Computed values

| crystal | case | theory | remark | absolute electrostatic potential energy difference between the vacuum regions on either side of the slab [eV] |
|---|---|---|---|---|
| a free-standing (100) film of 7 cation layers cut from antipolar orthorhombic (Pbca) Hf0.5Zr0.5O2 | indexed on a 10.0 × 5.2 × 5.1 Å cell, Hf and Zr in alternate planes, bare | r²SCAN on r²SCAN+rVV10 geometries | not checked against measurements | 0.17 |